Computed values

RPBE at r2SCAN's lattice predicts that an aluminum-on-silicon substitution in alpha-quartz SiO2 (defect charge -1, C2 point symmetry) has a mean distance from Al to 4 O neighbours (for the defect's Al) of 1.746 Å.